{"compound": "Mg2ScZr", "space_group": "P4mm", "method": "r2SCAN", "electric field gradient (EFG) Vzz at scandium nuclei [×10²¹ V/m²]": 0.63, "Sc quadrupolar asymmetry parameter ηQ": 0.00, "unsigned quadrupole coupling constant (QCC) of Sc [MHz]": 3.37, "frequency of the uppermost Sc NQR line [MHz]": 0.722, "electric field gradient (EFG) Vzz at zirconium nuclei [×10²¹ V/m²]": 4.04, "Zr quadrupolar asymmetry parameter ηQ": 0.00}